{"formula": "TaWO4", "sg": "P-42_1m, tetragonal", "xc": "PBEsol", "DOS within ~0.4 eV of EF [states/eV per atom]": 0.376}